With PBE0-D3(BJ)//ωB97X-D3(BJ), we obtain for the gas-phase electron-impact dissociative ionization e + RuBr4 → RuBr3⁺ + Br + 2e (remark: not checked against measurements; a ground state's spin is unsure) an E_th (thermochemical, 0 K) of 11.12 eV.